Calculated properties

DD-RSH-CAM run on C3Se2Cl4 (space group P21/m) finished: calculated widest gap near the Fermi level = 3.448 eV, calculated gap between filled and empty levels = 3.448 eV
HSE06 run on (110)-oriented MoCo2Al surface (space group P4/mmm), 5.7 Å film finished: density of states within about 0.2 eV of the Fermi level = 0.562 states/eV per atom
r2SCAN0 run on orthorhombic bismuth metasilicate (space group Cmc21), gallium incorporated on the silicon sublattice, 1 in 4 (remark: doubtful: the cell isn't fully relaxed) finished: calculated widest gap near the Fermi level = 2.925 eV, calculated gap between filled and empty levels = 2.150 eV, net spin moment of the cell = 1 μB, largest spin moment on one atom = 0.211 μB
PET-OMat-S (machine-learned potential) run on HfNiAl5 (space group P4/mmm), neutral nickel interstitial, 28-atom cell, from the pure elements finished: formation energy = -0.77 eV
HISS run on (11-20)-oriented NiAs-type cobalt monoantimonide surface, 3.8 Å film (remark: doubtful) finished: work function = 4.40 eV
PET-OMat-S (machine-learned potential) run on NpPd2Si2 (space group I4/mmm), germanium incorporated on the silicon sublattice, 1 in 10 (remark: not the ground state) finished: substitution energy = 0.45 eV
r²SCAN run on In3GaAsSb3 (space group R3m), lead incorporated on the indium sublattice (next to 3 As and 1 Sb), 1 in 12 finished: substitution energy = 1.00 eV
HSE06 run on MgC2 (space group P42/mnm), (110) surface, 8.3 Å film finished: surface energy = 0.75 J/m2